First-principles data

According to hybrid DFT (HSE06), Cs2RbInF6 (No. 148) (remark: doubtful) has an orientationally averaged effective hole mass (harmonic average) of 2.153 m_e.
According to DFT-PBEsol, rocksalt MgSe (-3% biaxial strain in (001), no Poisson relaxation) has an E(ε) − E(0) of 22.45 meV atom⁻¹ and an average in-plane stress (tensile positive) of -5.904 GPa.
According to DFT (r2SCAN), Zn2PN3 (Cmc21) (-1% biaxial strain in the (010) plane) has a min. optical phonon freq. at Γ (imag. as negative) of 130.8 cm-1, a mean electronic dielectric constant ε_∞ of 5.001 and a direction-averaged n(0) of 2.236.
At the hybrid DFT (HSE06) level, ordered Sc0.25In0.5Al0.25N (No. 65) shows a calculated smallest direct gap of 2.145 eV.